Relaxed structures from a DFT study of these cases:
- an In vacancy with added H near the interface of amorphous HfO2 on amorphous In2O3
- an In vacancy near the interface of amorphous HfO2 on amorphous In2O3

They can include metastable forms and reference structures, such as a clean host or a free molecule. Learned potentials proposed many of the starting structures, and made any amorphous part.

A periodic cell (HHf40In51O158, charge -1, net moment 1 μB), relaxed in r2SCAN:
250
Lattice="11 0 0 0 11 0 0 0 26.2338" pbc="T T T"
O 10.881 9.488 0.017
O 9.524 7.123 0.232
Hf 7.711 8.147 0.189
Hf 5.682 5.413 0.336
O 5.847 9.451 0.271
O 0.018 4.586 0.423
In 1.859 5.695 0.503
O 3.978 6.393 0.515
In 9.836 0.237 0.61
O 1.073 0.809 0.586
O 7.729 0.892 0.747
O 2.735 3.672 0.998
O 2.82 9.641 1.121
In 5.737 0.319 1.41
In 0.78 2.915 1.436
In 4.34 8.241 1.396
O 3.788 1.253 1.608
O 8.687 9.331 1.644
O 6.585 7.141 1.655
O 9.922 1.979 1.885
In 10.74 8.287 1.885
In 7.937 2.84 2.061
O 5.61 4.561 2.128
O 1.535 7.196 2.058
In 2.144 0.117 2.456
O 6.114 1.982 2.666
In 4.205 3.033 2.716
O 1.035 4.708 2.921
O 8.269 4.671 3.084
O 0.238 10.124 3.072
O 5.668 10.108 3.221
O 1.394 1.916 3.293
In 7.528 9.095 3.313
O 4.298 7.429 3.371
In 6.503 5.897 3.478
In 10.178 5.293 3.641
O 9.999 7.41 3.709
In 2.387 6.373 3.766
In 10.315 1.37 3.9
O 8.277 1.919 4.087
O 3.524 4.459 4.194
O 7.154 7.536 4.534
O 2.736 10.483 4.476
In 6.379 0.867 4.567
O 4.37 1.933 4.651
In 1.587 3.558 4.684
O 10.443 3.358 4.751
In 4.291 8.961 4.847
O 7.961 10.352 4.906
In 0.855 9.527 5.038
O 2.292 7.968 5.261
O 6.441 4.938 5.425
In 8.326 3.519 5.5
O 1.267 5.538 5.565
O 10.783 0.411 5.67
O 9.263 5.437 5.695
In 8.967 7.463 5.66
In 4.836 3.625 5.83
In 3.251 0.789 6.114
O 5.16 10.6 6.141
O 6.715 2.315 6.208
O 1.887 2.491 6.437
O 10.41 8.812 6.445
O 4.668 7.814 6.633
In 9.067 10.5 6.62
In 2.655 6.628 6.973
In 10.77 4.866 7.064
O 4.209 5.094 7.244
In 6.048 6.231 7.182
O 7.606 7.797 7.221
O 9.644 3.004 7.387
In 0.396 1.516 7.529
O 4.253 2.222 7.482
O 1.963 10.797 7.546
In 6.055 1.254 7.858
In 5.826 9.21 7.856
O 7.493 10.694 8.021
O 1.614 4.931 8.117
O 10.116 6.403 8.336
O 10.223 0.003 8.35
In 3.001 3.509 8.544
O 7.296 5.047 8.596
O 1.746 7.583 8.556
In 0.412 9.137 8.566
O 4.817 10.791 9.003
In 8.297 7.075 9.13
O 5.961 7.552 9.153
O 1.58 2.036 9.346
In 8.724 3.388 9.319
In 2.746 0.203 9.546
O 6.659 2.259 9.593
In 0.759 5.958 9.733
O 9.604 8.784 9.687
O 10.539 4.193 9.847
In 8.765 10.748 9.932
O 4.063 4.092 10.194
In 6.056 4.372 10.197
O 1.413 9.867 10.355
O 9.373 1.7 10.576
O 6.827 9.884 10.649
In 5.69 0.683 10.85
In 0.419 2.78 11.08
O 7.931 7.161 11.207
In 5.721 7.873 11.232
O 3.71 0.969 11.263
O 7.861 4.114 11.253
O 3.572 7.4 11.31
O 0.414 7.09 11.42
O 1.672 4.716 11.471
O 5.75 5.78 11.762
In 9.655 8.242 11.834
In 3.642 5.38 11.944
In 1.908 8.545 11.886
O 8.71 10.126 12.005
In 8.326 2.417 12.381
O 6.692 1.098 12.555
O 1.181 1.745 12.773
O 10.207 3.614 12.758
In 7.711 5.656 12.791
In 3.2 2.125 12.915
In 0.231 5.445 12.95
O 4.425 3.703 13.12
O 5.783 8.767 13.172
O 0.072 9.027 13.257
O 9.489 6.684 13.401
O 3.043 9.064 13.54
In 7.247 10.245 13.492
O 9.194 1.601 14.068
O 7.202 3.663 14.074
O 3.96 6.092 14.16
O 1.392 4.104 14.295
Hf 0.068 2.575 14.472
O 3.598 0.99 14.594
O 6.686 6.159 14.554
O 0.849 6.594 14.62
H 10.633 10.981 14.579
Hf 4.468 8.11 14.708
In 2.114 10.462 14.69
Hf 5.361 4.426 14.788
Hf 10.443 8.049 14.941
O 8.621 9.208 14.919
O 0.308 0.472 15.081
O 6.864 0.44 15.235
Hf 7.934 2.341 15.548
Hf 2.358 5.542 15.492
O 9.714 3.701 15.619
O 1.065 8.942 15.74
O 3.536 3.906 15.906
O 6.017 8.469 15.915
O 3.74 9.823 16.059
Hf 4.869 0.658 16.189
O 5.859 2.719 16.181
O 9.252 6.602 16.25
O 3.258 7.25 16.294
Hf 7.161 6.965 16.404
O 0.952 2.329 16.475
O 9.077 1.034 16.648
Hf 8.099 10.25 16.624
O 5.668 5.477 16.667
Hf 9.401 4.815 17.227
O 10.102 9.8 17.157
O 1.642 5.088 17.341
Hf 2.254 8.641 17.325
O 7.994 3.372 17.415
Hf 0.014 0.782 17.459
O 6.162 10.747 17.507
O 3.662 1.249 17.646
Hf 2.514 3.158 17.589
O 7.901 8.475 17.768
Hf 6.192 4.095 17.944
O 1.557 10.512 17.888
O 0.641 7.567 18.123
O 7.61 5.729 18.209
O 4.345 3.548 18.513
O 10.561 4.506 18.792
Hf 9.952 8.676 18.835
O 8.347 10.527 18.892
O 1.445 1.741 18.953
O 10.04 1.615 19.091
O 3.16 9.083 19.18
Hf 6.508 9.737 19.159
Hf 1.171 5.881 19.33
O 5.819 7.879 19.347
Hf 2.891 0.219 19.359
O 2.081 3.949 19.619
O 3.125 6.275 19.575
O 9.043 7.232 19.914
O 4.913 10.784 19.932
Hf 0.202 2.997 20.134
O 6.115 4.515 20.05
Hf 7.137 6.442 20.164
O 10.466 9.962 20.272
Hf 8.888 0.674 20.47
Hf 4.046 3.752 20.481
Hf 4.001 7.705 20.47
O 7.166 1.857 20.627
O 0.484 7.484 20.629
O 3.645 1.783 20.771
O 7.106 10.296 21.123
O 0.256 4.974 21.188
O 1.914 10.806 21.212
O 8.392 5.193 21.301
O 9.541 2.565 21.373
Hf 5.569 0.85 21.532
O 5.469 6.691 21.476
Hf 0.838 9.149 21.724
Hf 7.42 3.548 21.844
Hf 9.876 6.584 21.823
O 1.06 2.527 22.003
O 3.156 4.757 21.988
O 7.785 7.658 21.998
O 2.779 8.117 22.017
O 5.336 2.926 22.15
O 9.293 0.176 22.408
O 10.009 8.572 22.641
Hf 2.433 1.105 22.831
O 4.245 10.987 22.754
Hf 8.029 9.599 22.897
Hf 1.289 4.494 23.013
O 6.443 4.825 23.218
O 0.662 6.52 23.199
Hf 10.205 1.852 23.298
Hf 6.449 6.844 23.338
O 8.166 2.815 23.533
O 6.781 0.358 23.588
Hf 4.42 4.421 23.603
O 6.157 8.867 23.668
O 0.779 0.654 23.82
O 2.984 2.842 23.83
O 1.166 9.087 23.81
O 9.232 6.316 23.885
O 4.525 6.472 23.902
O 10.726 3.72 24.018
Hf 2.624 7.346 23.968
O 2.48 5.257 24.52
Hf 5.025 10.338 24.542
Hf 10.483 7.901 24.664
O 8.603 9.051 24.811
O 3.115 0.436 24.882
O 3.54 8.921 24.906
O 9.354 1.198 25.05
Hf 7.412 1.802 25.114
In 9.403 4.828 25.38
O 6.878 6.583 25.388
O 4.991 3.877 25.488
O 5.47 1.137 25.627
O 1.307 7.423 25.601
Hf 1.801 10.065 25.586
In 3.546 2.242 25.883
O 7.79 3.689 26.228

A periodic cell (HHf40In51O158, net moment 2 μB), relaxed in r2SCAN:
250
Lattice="11 0 0 0 11 0 0 0 26.2338" pbc="T T T"
O 10.886 9.483 0.011
O 9.527 7.119 0.227
Hf 7.72 8.144 0.192
O 5.856 9.46 0.244
Hf 5.613 5.451 0.327
O 0.016 4.585 0.42
O 3.931 6.438 0.527
In 9.847 0.237 0.601
O 1.083 0.811 0.575
In 1.836 5.708 0.55
O 7.742 0.88 0.737
O 2.741 3.679 0.992
O 2.824 9.649 1.116
In 5.747 0.33 1.388
In 0.789 2.914 1.424
In 4.362 8.274 1.427
O 3.799 1.261 1.592
O 8.691 9.325 1.645
O 6.547 7.183 1.658
O 9.931 1.98 1.869
In 10.736 8.312 1.897
In 7.95 2.846 2.045
O 5.598 4.589 2.11
O 1.52 7.226 2.085
In 2.152 0.127 2.448
O 6.12 2 2.642
In 4.205 3.047 2.705
O 1.042 4.735 2.914
O 8.265 4.683 3.073
O 0.233 10.155 3.08
O 5.663 10.116 3.196
O 1.407 1.932 3.286
In 7.519 9.104 3.311
O 4.289 7.446 3.393
In 6.502 5.91 3.469
In 10.176 5.31 3.626
O 9.989 7.425 3.712
In 2.384 6.4 3.787
In 10.323 1.374 3.885
O 8.285 1.928 4.07
O 3.526 4.473 4.192
In 6.383 0.887 4.545
O 7.149 7.546 4.535
O 2.738 10.503 4.473
O 4.382 1.95 4.64
O 10.444 3.372 4.727
In 1.585 3.578 4.679
In 4.287 8.98 4.86
O 7.952 10.364 4.904
In 0.86 9.558 5.049
O 2.289 7.996 5.29
O 6.446 4.957 5.421
In 8.342 3.535 5.483
O 1.283 5.554 5.582
O 10.782 0.441 5.673
O 9.273 5.455 5.697
In 8.966 7.482 5.655
In 4.837 3.65 5.819
In 3.255 0.818 6.101
O 5.166 10.619 6.13
O 6.729 2.337 6.19
O 1.892 2.526 6.444
O 10.406 8.837 6.449
O 4.672 7.829 6.649
In 9.065 10.527 6.612
In 2.664 6.658 6.998
In 10.779 4.915 7.077
In 6.064 6.248 7.169
O 7.611 7.816 7.223
O 4.219 5.113 7.258
O 9.668 3.046 7.4
In 0.395 1.547 7.528
O 4.261 2.247 7.471
O 1.961 10.829 7.533
In 6.063 1.276 7.829
In 5.838 9.231 7.846
O 7.499 10.716 8.026
O 1.615 4.975 8.151
O 10.224 0.027 8.349
O 10.123 6.459 8.35
In 3.003 3.536 8.528
O 7.302 5.08 8.613
O 1.754 7.626 8.584
In 0.385 9.152 8.565
O 4.82 10.813 8.977
In 8.295 7.116 9.15
O 5.989 7.586 9.166
In 8.73 3.428 9.323
O 1.58 2.069 9.36
In 2.74 0.219 9.515
O 6.666 2.284 9.571
O 9.596 8.818 9.721
In 0.755 6.018 9.758
O 10.523 4.265 9.886
In 8.772 10.787 9.93
O 4.048 4.067 10.219
In 6.042 4.386 10.186
O 1.391 9.911 10.359
O 9.381 1.742 10.582
O 6.842 9.905 10.688
In 5.704 0.7 10.797
In 0.434 2.852 11.088
O 7.945 7.196 11.249
In 5.712 7.892 11.227
O 3.719 0.894 11.258
O 7.841 4.134 11.268
O 3.569 7.419 11.307
O 1.651 4.79 11.512
O 0.404 7.163 11.462
O 5.742 5.799 11.753
In 3.639 5.398 11.948
In 9.641 8.308 11.885
In 1.928 8.591 11.861
O 8.718 10.21 12.023
In 8.315 2.434 12.381
O 6.645 1.15 12.54
O 1.236 1.896 12.819
O 10.195 3.657 12.773
In 7.707 5.678 12.786
In 3.291 2.068 12.881
In 0.2 5.526 12.964
O 4.402 3.72 13.128
O 5.74 8.77 13.173
O 10.969 9.1 13.361
In 7.175 10.275 13.431
O 9.488 6.705 13.467
O 3.005 9.061 13.554
O 9.204 1.622 14.067
O 7.189 3.631 14.102
O 3.949 6.099 14.181
O 1.227 4.298 14.403
Hf 0.032 2.591 14.458
O 6.672 6.136 14.55
H 10.719 10.923 14.479
O 3.642 0.974 14.588
O 0.877 6.744 14.719
Hf 4.455 8.107 14.705
In 2.15 10.464 14.743
Hf 5.361 4.402 14.791
O 8.469 9.151 14.854
O 0.329 0.445 15.037
Hf 10.304 8.126 15.039
O 6.851 0.432 15.216
Hf 7.931 2.326 15.569
Hf 2.39 5.553 15.556
O 9.678 3.674 15.658
O 1.116 8.816 15.724
O 3.503 3.877 15.886
O 5.98 8.445 15.933
O 3.733 9.815 16.082
Hf 4.877 0.658 16.204
O 5.848 2.697 16.197
O 9.222 6.584 16.278
O 3.29 7.249 16.347
Hf 7.121 6.931 16.404
O 0.94 2.31 16.456
O 9.088 0.952 16.621
Hf 8.047 10.204 16.568
O 5.648 5.439 16.668
O 10.075 9.576 16.921
Hf 9.371 4.794 17.265
Hf 0.02 0.774 17.418
O 1.674 5.075 17.382
Hf 2.29 8.585 17.422
O 7.984 3.317 17.455
O 6.181 10.751 17.51
Hf 2.509 3.138 17.609
O 3.653 1.228 17.652
O 7.843 8.444 17.752
O 1.524 10.464 17.828
Hf 6.184 4.064 17.959
O 7.588 5.697 18.211
O 0.65 7.553 18.16
O 4.333 3.53 18.513
O 10.569 4.479 18.791
Hf 9.899 8.652 18.777
O 8.43 10.447 18.828
O 1.447 1.709 18.925
O 10.051 1.587 19.055
Hf 6.534 9.706 19.147
O 3.154 9.08 19.222
Hf 2.9 0.202 19.372
Hf 1.173 5.857 19.372
O 5.817 7.868 19.369
O 2.087 3.917 19.636
O 3.123 6.29 19.567
O 9.064 7.204 19.88
O 4.931 10.751 19.926
Hf 0.207 2.966 20.134
O 6.11 4.488 20.055
Hf 7.141 6.418 20.177
O 10.488 9.905 20.218
Hf 8.906 0.636 20.44
Hf 4.054 3.711 20.494
Hf 4.019 7.677 20.514
O 7.181 1.819 20.597
O 0.516 7.422 20.683
O 3.644 1.742 20.761
O 7.159 10.266 21.072
O 0.258 4.931 21.196
O 1.906 10.786 21.203
O 9.551 2.521 21.346
O 8.402 5.159 21.279
Hf 5.596 0.809 21.538
O 5.48 6.657 21.494
Hf 0.839 9.119 21.719
Hf 7.429 3.511 21.825
Hf 9.884 6.551 21.832
O 1.065 2.492 21.999
O 3.171 4.74 21.98
O 7.796 7.624 21.972
O 2.786 8.086 22.042
O 5.347 2.881 22.137
O 9.324 0.136 22.369
O 10.013 8.544 22.632
O 4.242 10.949 22.733
Hf 2.444 1.078 22.831
Hf 8.043 9.572 22.88
Hf 1.299 4.461 23.029
O 6.455 4.789 23.203
O 0.633 6.469 23.237
Hf 10.216 1.814 23.283
Hf 6.497 6.806 23.358
O 6.778 0.332 23.523
O 8.184 2.775 23.503
Hf 4.432 4.407 23.603
O 6.168 8.837 23.638
O 0.793 0.62 23.823
O 2.984 2.829 23.819
O 1.164 9.055 23.809
O 9.185 6.297 23.874
O 4.562 6.446 23.939
O 10.731 3.681 24.017
Hf 2.637 7.322 23.994
O 2.498 5.24 24.514
Hf 5.036 10.312 24.527
Hf 10.486 7.879 24.668
O 8.599 9.029 24.795
O 3.132 0.425 24.871
O 3.545 8.912 24.9
O 9.354 1.14 25.016
Hf 7.429 1.79 25.104
In 9.41 4.808 25.364
O 6.887 6.563 25.41
O 4.991 3.876 25.493
O 5.489 1.127 25.59
O 1.308 7.407 25.61
Hf 1.805 10.06 25.576
In 3.551 2.235 25.876
O 7.836 3.629 26.197

A periodic cell (HHf40In51O158, charge -1, net moment 1 μB), relaxed in r2SCAN:
250
Lattice="11 0 0 0 11 0 0 0 26.2338" pbc="T T T"
O 10.921 9.519 0.027
O 9.536 7.185 0.248
Hf 7.735 8.216 0.201
O 5.892 9.535 0.195
Hf 5.464 5.591 0.258
O 0 4.626 0.417
In 9.862 0.269 0.591
O 1.108 0.863 0.554
O 3.836 6.606 0.609
O 7.761 0.908 0.718
In 1.77 5.796 0.731
O 2.736 3.749 0.981
O 2.857 9.713 1.12
In 5.76 0.413 1.345
In 0.793 2.944 1.39
O 3.807 1.335 1.564
In 4.433 8.411 1.566
O 6.504 7.369 1.716
O 8.707 9.396 1.655
O 9.941 2.015 1.844
In 7.971 2.914 2.008
O 5.569 4.727 2.042
In 10.713 8.419 1.959
O 1.49 7.364 2.205
In 2.171 0.186 2.448
O 6.122 2.102 2.589
In 4.205 3.162 2.65
O 1.046 4.836 2.87
O 8.253 4.768 3.016
O 0.237 10.245 3.13
O 5.652 10.156 3.091
O 1.406 1.997 3.267
In 7.497 9.141 3.308
In 6.5 5.985 3.447
O 4.29 7.556 3.519
In 10.162 5.367 3.601
O 9.902 7.466 3.702
In 10.316 1.413 3.864
In 2.394 6.525 3.881
O 8.283 2.009 4.029
O 3.514 4.596 4.162
In 6.368 0.976 4.484
O 2.751 10.558 4.452
O 4.338 2.095 4.555
In 1.592 3.657 4.64
O 7.115 7.609 4.577
O 10.447 3.438 4.668
O 7.951 10.444 4.857
In 4.327 9.072 5.011
In 0.901 9.683 5.141
O 6.451 5.033 5.398
O 2.314 8.091 5.426
In 8.348 3.577 5.484
O 1.285 5.619 5.593
O 10.713 0.497 5.674
O 9.284 5.484 5.707
In 8.946 7.509 5.665
In 4.832 3.745 5.778
In 3.243 0.939 6.029
O 5.168 10.838 5.991
O 6.716 2.407 6.145
O 1.835 2.595 6.419
O 10.396 8.866 6.442
In 9.016 10.539 6.61
O 4.726 7.999 6.823
In 10.806 4.915 7.071
In 2.676 6.731 7.085
O 4.213 5.201 7.221
In 6.068 6.299 7.164
O 7.654 7.818 7.294
O 4.253 2.347 7.398
O 9.688 3.044 7.36
O 1.915 10.873 7.403
In 0.358 1.537 7.509
In 6.011 1.253 7.715
O 7.473 10.73 8.02
O 1.635 5.02 8.166
In 5.93 9.162 8.248
O 10.196 6.475 8.347
O 10.185 10.994 8.366
In 2.992 3.553 8.51
O 7.379 4.96 8.556
In 0.286 9.091 8.558
O 1.767 7.664 8.697
O 4.691 10.867 8.81
In 8.328 6.957 9.156
O 6.012 7.239 9.192
O 1.558 2.084 9.326
In 8.723 3.326 9.291
In 2.676 0.234 9.416
O 6.625 2.22 9.505
O 9.545 8.736 9.723
In 0.751 5.99 9.806
O 10.508 4.237 9.859
In 8.703 10.688 9.999
In 6.068 4.361 10.139
O 4.065 4.048 10.197
O 1.349 9.936 10.31
O 6.585 9.688 10.366
O 9.381 1.681 10.563
In 5.664 0.575 10.68
In 0.399 2.828 11.094
O 3.689 0.817 11.195
O 7.85 4.042 11.239
O 3.679 7.332 11.234
O 7.991 7.071 11.258
In 5.807 7.783 11.254
O 1.652 4.792 11.509
O 0.471 7.209 11.515
In 2.108 8.569 11.637
O 5.784 5.689 11.808
In 3.671 5.329 11.948
In 9.647 8.245 11.883
O 8.839 10.147 12.057
O 6.679 1.001 12.391
In 8.315 2.341 12.361
O 1.23 1.856 12.8
In 3.297 1.984 12.827
O 10.195 3.639 12.771
In 7.776 5.545 12.793
In 0.229 5.499 13.007
O 4.357 3.664 13.151
O 5.748 8.73 13.174
O 10.944 9.237 13.445
H 10.459 10.077 13.366
In 7.243 10.2 13.381
O 9.526 6.706 13.48
O 2.942 9.038 13.47
O 7.157 3.505 14.044
O 9.223 1.581 14.06
O 3.974 6.087 14.175
O 1.241 4.265 14.417
O 3.688 0.895 14.517
Hf 0.059 2.522 14.494
O 6.788 6 14.576
O 0.882 6.766 14.723
Hf 4.402 8.121 14.681
In 2.05 10.44 14.654
Hf 5.375 4.343 14.783
O 8.452 9.038 14.869
O 6.877 0.375 15.169
O 0.5 0.58 15.241
Hf 10.273 8.046 15.185
Hf 2.401 5.538 15.548
Hf 7.951 2.27 15.553
O 9.626 3.659 15.613
O 1.113 8.778 15.746
O 3.518 3.867 15.9
O 5.93 8.349 15.913
O 3.689 9.787 16.034
Hf 4.862 0.621 16.154
O 5.86 2.659 16.181
O 9.264 6.548 16.323
O 3.286 7.241 16.329
Hf 7.114 6.888 16.396
Hf 8.059 10.169 16.549
O 9.112 0.898 16.621
O 0.837 2.55 16.604
O 5.652 5.397 16.668
O 10.047 9.433 16.892
Hf 0.104 0.807 17.333
Hf 9.385 4.727 17.268
O 1.739 5.127 17.406
Hf 2.331 8.589 17.431
O 7.994 3.259 17.466
O 6.178 10.698 17.461
O 3.631 1.199 17.593
Hf 2.526 3.159 17.625
O 7.804 8.411 17.751
O 1.502 10.425 17.888
Hf 6.206 4.03 17.961
O 7.607 5.66 18.21
O 0.683 7.562 18.191
O 4.375 3.467 18.536
O 10.596 4.487 18.797
Hf 9.922 8.643 18.798
O 8.448 10.418 18.806
O 1.501 1.701 18.941
O 10.087 1.583 19.037
Hf 6.543 9.693 19.125
O 3.213 9.063 19.233
Hf 2.919 0.197 19.371
Hf 1.2 5.864 19.382
O 5.832 7.86 19.425
O 2.114 3.923 19.639
O 3.155 6.284 19.608
O 9.093 7.183 19.874
O 4.964 10.792 19.887
Hf 0.233 2.956 20.116
O 6.127 4.495 20.059
Hf 7.158 6.412 20.184
O 10.484 9.895 20.25
Hf 8.946 0.629 20.404
Hf 4.081 3.7 20.503
O 7.212 1.816 20.578
Hf 4.042 7.662 20.57
O 0.541 7.431 20.716
O 3.649 1.736 20.788
O 7.174 10.257 21.052
O 0.284 4.941 21.2
O 1.935 10.761 21.201
O 9.581 2.522 21.328
O 8.422 5.161 21.292
Hf 5.63 0.802 21.525
O 5.506 6.642 21.561
Hf 7.458 3.501 21.813
Hf 9.9 6.558 21.844
Hf 0.855 9.12 21.755
O 1.088 2.491 21.991
O 3.206 4.749 21.976
O 7.828 7.629 21.957
O 5.38 2.877 22.128
O 2.802 8.051 22.101
O 9.339 0.145 22.348
O 10.028 8.55 22.657
O 4.271 10.934 22.71
Hf 2.488 1.082 22.81
Hf 8.06 9.582 22.864
Hf 1.32 4.471 23.027
O 6.495 4.772 23.225
Hf 10.251 1.805 23.256
O 0.582 6.449 23.289
Hf 6.601 6.784 23.4
O 6.802 0.323 23.495
O 8.226 2.765 23.477
Hf 4.459 4.424 23.599
O 6.2 8.82 23.635
O 0.828 0.596 23.789
O 3.008 2.84 23.808
O 1.179 9.031 23.849
O 9.104 6.318 23.878
O 10.758 3.671 24.013
O 4.657 6.43 24.097
Hf 2.666 7.319 24.069
O 2.54 5.253 24.471
Hf 5.069 10.314 24.52
Hf 10.493 7.893 24.703
O 8.617 9.065 24.797
O 3.163 0.447 24.852
O 3.563 8.94 24.903
O 9.388 1.121 24.985
Hf 7.467 1.792 25.081
In 9.421 4.802 25.326
O 5.509 1.176 25.54
O 4.971 3.925 25.511
O 6.915 6.594 25.484
O 1.308 7.387 25.649
Hf 1.837 10.097 25.576
In 3.553 2.272 25.859
O 7.906 3.588 26.149

A periodic cell (HHf40In51O158, charge +1, net moment 3 μB), relaxed in r2SCAN:
250
Lattice="11 0 0 0 11 0 0 0 26.2338" pbc="T T T"
O 10.875 9.487 0.01
O 9.517 7.121 0.234
Hf 7.711 8.136 0.203
Hf 5.631 5.442 0.337
O 5.832 9.448 0.26
O 0 4.589 0.444
O 3.937 6.419 0.521
In 9.828 0.235 0.609
O 1.069 0.821 0.57
In 1.835 5.701 0.558
O 7.727 0.885 0.739
O 2.733 3.68 0.994
O 2.803 9.663 1.103
In 5.736 0.326 1.396
In 0.782 2.908 1.417
In 4.313 8.265 1.403
O 3.794 1.268 1.596
O 6.561 7.146 1.645
O 8.688 9.336 1.639
O 9.923 1.983 1.872
In 10.753 8.317 1.887
In 7.94 2.846 2.05
O 5.604 4.58 2.12
O 1.552 7.243 2.083
In 2.147 0.137 2.443
O 6.117 1.996 2.649
In 4.205 3.051 2.709
O 1.052 4.757 2.921
O 8.25 4.663 3.135
O 0.239 10.158 3.079
O 5.669 10.133 3.219
O 1.406 1.944 3.286
In 7.527 9.129 3.308
O 4.303 7.453 3.385
In 6.474 5.929 3.474
In 10.176 5.314 3.61
O 10.007 7.427 3.696
In 2.393 6.413 3.799
In 10.327 1.389 3.888
O 8.289 1.926 4.075
O 3.536 4.485 4.197
In 6.394 0.898 4.549
O 7.156 7.562 4.519
O 2.756 10.512 4.463
O 4.391 1.967 4.648
O 10.449 3.388 4.734
In 1.593 3.593 4.675
In 4.308 8.991 4.853
O 7.965 10.366 4.914
In 0.88 9.571 5.04
O 2.31 8.01 5.309
In 8.331 3.577 5.44
O 6.438 4.984 5.43
O 1.315 5.569 5.602
In 8.98 7.503 5.622
O 10.8 0.454 5.672
O 9.288 5.477 5.703
In 4.839 3.664 5.829
In 3.265 0.836 6.085
O 5.187 10.637 6.137
O 6.738 2.369 6.189
O 1.912 2.554 6.446
O 10.433 8.845 6.447
In 9.087 10.539 6.609
O 4.692 7.838 6.652
In 2.679 6.682 7.027
In 10.804 4.933 7.064
In 6.083 6.254 7.177
O 7.644 7.827 7.2
O 4.231 5.121 7.284
O 9.714 3.067 7.425
In 0.403 1.576 7.516
O 4.267 2.239 7.495
O 1.977 10.85 7.513
In 6.087 1.282 7.815
In 5.879 9.236 7.821
O 7.529 10.725 8.035
O 1.623 5.01 8.181
O 10.249 0.038 8.345
O 10.168 6.474 8.356
In 3.021 3.571 8.526
In 0.407 9.174 8.529
O 7.327 5.074 8.619
O 1.798 7.66 8.655
O 4.857 10.801 8.978
In 8.329 7.112 9.117
O 6.053 7.588 9.145
In 8.762 3.432 9.328
O 1.587 2.111 9.361
In 2.778 0.294 9.457
O 6.697 2.267 9.57
O 9.635 8.813 9.725
In 0.752 6.041 9.789
In 8.822 10.786 9.936
O 10.514 4.313 9.962
O 4.073 4.024 10.245
In 6.069 4.358 10.187
O 1.413 9.993 10.308
O 9.424 1.737 10.594
O 6.892 9.875 10.674
In 5.731 0.681 10.779
In 0.442 2.865 11.104
O 3.741 0.861 11.248
O 7.986 7.14 11.23
O 3.724 7.341 11.177
In 5.826 7.839 11.217
O 7.861 4.093 11.275
O 1.67 4.841 11.528
O 0.5 7.271 11.522
In 2.181 8.582 11.551
O 5.796 5.754 11.782
In 9.651 8.267 11.867
In 3.685 5.365 11.956
O 8.753 10.173 12.042
In 8.339 2.401 12.385
O 6.673 1.108 12.521
O 1.248 1.902 12.831
In 3.308 2.055 12.847
O 10.203 3.678 12.801
In 7.75 5.615 12.804
In 0.228 5.558 12.978
O 4.409 3.702 13.146
O 5.706 8.774 13.139
O 2.899 9.028 13.442
In 7.176 10.245 13.426
O 9.5 6.711 13.465
O 10.739 9.231 13.526
O 9.229 1.604 14.075
O 7.189 3.567 14.101
O 3.945 6.11 14.159
O 1.218 4.326 14.416
Hf 0.037 2.617 14.47
O 3.651 0.962 14.554
O 6.72 6.057 14.58
H 10.686 10.962 14.599
Hf 4.395 8.129 14.664
In 2.136 10.479 14.655
Hf 5.375 4.369 14.802
O 0.847 6.785 14.752
O 8.455 9.111 14.846
O 0.349 0.476 15.095
O 6.856 0.401 15.212
Hf 10.229 8.044 15.232
Hf 7.933 2.288 15.572
Hf 2.397 5.551 15.557
O 9.653 3.653 15.678
O 1.086 8.848 15.665
O 3.501 3.878 15.89
O 5.942 8.409 15.868
O 3.692 9.804 16.006
Hf 4.865 0.655 16.192
O 5.834 2.666 16.19
O 9.173 6.543 16.309
O 3.272 7.263 16.319
Hf 7.052 6.901 16.429
O 0.931 2.363 16.477
O 9.1 0.901 16.623
Hf 8.026 10.178 16.584
O 5.609 5.407 16.688
O 10.019 9.446 16.914
Hf 9.325 4.751 17.298
Hf 0.037 0.821 17.429
O 1.688 5.085 17.384
Hf 2.266 8.6 17.39
O 7.956 3.263 17.474
O 6.152 10.723 17.501
O 3.627 1.197 17.632
Hf 2.507 3.149 17.622
O 7.774 8.422 17.74
O 1.469 10.455 17.833
Hf 6.168 4.034 17.983
O 0.637 7.543 18.106
O 7.56 5.661 18.229
O 4.331 3.478 18.531
O 10.565 4.475 18.784
Hf 9.911 8.639 18.833
O 8.427 10.419 18.821
O 1.443 1.713 18.929
O 10.036 1.601 19.055
O 3.144 9.084 19.176
Hf 6.519 9.688 19.15
Hf 2.89 0.196 19.379
Hf 1.166 5.858 19.357
O 5.79 7.856 19.356
O 2.081 3.923 19.635
O 3.102 6.305 19.559
O 9.009 7.218 19.883
O 4.916 10.729 19.938
Hf 0.197 2.969 20.147
O 6.079 4.48 20.07
Hf 7.102 6.41 20.199
O 10.471 9.935 20.24
Hf 8.899 0.629 20.441
Hf 4.045 3.69 20.512
Hf 3.994 7.694 20.503
O 7.168 1.813 20.598
O 0.452 7.458 20.618
O 3.628 1.725 20.77
O 7.156 10.256 21.068
O 0.247 4.94 21.184
O 1.894 10.777 21.199
O 8.393 5.148 21.266
O 9.543 2.515 21.354
O 5.444 6.676 21.49
Hf 5.595 0.794 21.553
Hf 0.822 9.12 21.729
Hf 7.416 3.505 21.833
Hf 9.862 6.548 21.832
O 1.059 2.495 21.997
O 3.162 4.735 21.978
O 7.775 7.604 21.989
O 2.747 8.092 22.023
O 5.334 2.866 22.148
O 9.302 0.141 22.377
O 9.991 8.54 22.629
O 4.226 10.939 22.735
Hf 2.44 1.081 22.829
Hf 8.03 9.569 22.886
Hf 1.29 4.465 23.024
O 6.43 4.803 23.18
O 0.644 6.487 23.193
Hf 10.204 1.812 23.292
Hf 6.449 6.821 23.366
O 6.76 0.34 23.516
O 8.175 2.791 23.516
Hf 4.414 4.408 23.61
O 6.148 8.85 23.635
O 0.785 0.616 23.82
O 2.973 2.83 23.819
O 1.141 9.056 23.814
O 9.214 6.285 23.879
O 4.526 6.453 23.928
O 10.731 3.679 24.022
Hf 2.606 7.322 23.989
O 2.479 5.237 24.512
Hf 5.015 10.313 24.535
Hf 10.468 7.879 24.671
O 8.583 9.023 24.796
O 3.123 0.437 24.869
O 3.518 8.916 24.899
O 9.338 1.143 25.021
Hf 7.413 1.794 25.109
In 9.407 4.799 25.37
O 6.877 6.565 25.395
O 4.992 3.874 25.491
O 5.479 1.121 25.595
O 1.281 7.383 25.606
Hf 1.784 10.083 25.565
In 3.548 2.241 25.879
O 7.818 3.643 26.211
